The (100) surface of CaTl2Br4 [C2/m] (12.2 Å film) was studied in HSE06, where its E_surf equals 0.06 J/m².
Hf3TiMo2C4N2 [C2] was studied in r²SCAN, where its enthalpy of formation equals -1.00 eV atom⁻¹.
The (110) surface of Co2C [Pnnm] (6.1 Å film) was studied in PBEsol, where its E_surf equals 2.54 J/m².
the ZrCd (101) surface [P4/nmm] (film thickness 8.7 Å) was studied in v2-sregTM, where its density of states within about 0.2 eV of the Fermi energy equals 1.023 states/eV per atom.
Within r²SCAN, the Fr4HfTe4 (110) surface [I-42m] (film thickness 21.9 Å) is found to have a mean distance to the closest neighbouring atom of 3.266 Å, a distance between the top and bottom atomic planes of the slab of 21.51 Å and a shortest interatomic distance of 2.690 Å.
Within r²SCAN, the (110) surface of Ta2NbRu [Fm-3m] (13.5 Å film) is found to have an E_vac − EF of 4.49 eV.
Ga2Al2N3As [Cm] was studied in r²SCAN, where its lattice parameter a equals 22.58 Å, its lattice parameter b equals 3.329 Å and its lattice constant c equals 5.878 Å.
Bi2Sn3As6 [Cm] was studied in r²SCAN, where its density of states within about 0.4 eV of the Fermi energy equals 0.258 states/eV per atom.